Simulation summary

| compound | symmetry | case | theory | remark | E_vac − E_VBM [eV] |
|---|---|---|---|---|---|
| tungsten(IV) telluride (WTe2) | - | freestanding sheet | r²SCAN | - | 4.81 |
| monoclinic Mo5Se7Te3 | Cm, #8 | freestanding sheet, 1 monolayer | PBE+D3(BJ) | doubtful | 5.38 |
| 2H-WSSe | - | freestanding sheet, 1 monolayer | r2SCAN+D3(BJ) | doubtful | 5.97 |
| PbSnSe2 | P4/nmm | (100) surface, 8.7 Å film | SCAN | - | 4.63 |